Q: What does r²SCAN+rVV10 give for GaN(0001) with 1.0 × 10¹⁴ HCl/cm² adsorbed on an initial termination of 75% Ga–NH$_{2}$ and 25% Ga–NH$_{3}$ (surface unit cell of 1.05 nm²) (remark: a rebuilt layer, which a real surface needn't reach; the polar slab has an unscreened field)?
A: The vacuum potential energy step change from the unmodified surface, relative to the deep-slab potential is 0.67 eV.

Q: What does HISS give for an H interstitial defect near the HfO$_{2}$–GaN(0001) interface (at 4.6 Å from interface 2 into amorphous HfO$_{2}$ (GaN (000-1), N face, against HfO$_{2}$), q = +1: bonded to 1 O, q = -1: bonded to 3 Hf, E$_{F}$ at the VBM of GaN, relative to the isolated H$_{2}$ molecule) (remark: one site in one model; the H stays a proton, with its electrons on the stack's own atoms; not checked against measurements)?
A: The ΔE$_{f}$, charge state 0 is 1.49 eV.